Computed values

| crystal | system | method | remark | energy of the +2/+1 transition level relative to the valence-band edge of In0.5Ga0.5As [eV] | E_CBM(In0.5Ga0.5As) − ε(+2/+1) [eV] | Fermi level above the amorphous Al2O3 VBM at which charge states +2 and +1 have equal formation energy [eV] | energy from the +2/+1 transition level up to the amorphous Al2O3 CBM [eV] |
|---|---|---|---|---|---|---|---|
| V_O defect in the interface region of Al2O3 on In0.5Ga0.5As(110) | 2.5 Å into the amorphous Al2O3 from interface 2, the lower (110) face of In0.5Ga0.5As against Al2O3, at a site bonded to 3 Al | HSE06 | one site in one model; one charge is only metastable; includes a wider rearrangement of the stack; not converged with the cell's size; a lower structure may be missing; this method missed its lab check | 0.90 | -0.38 | 4.30 | 1.14 |